Calculated properties

Calculations on Ca₂MgNZn (No. 123) with DFT (r2SCAN) (remark: doubtful: the cell and its end members may not have kept one structure) yield an energy of mixing from Ca3ZnN and Mg3ZnN in the Pm-3m structure of 0.483 meV/atom. With hybrid DFT (HSE06), we obtain for CaMg2ZnN (P4/mmm) (remark: doubtful: the cell and its end members may not have kept one structure) an energy of mixing from Ca3ZnN and Mg3ZnN in the Pm-3m structure of 36.04 meV/atom.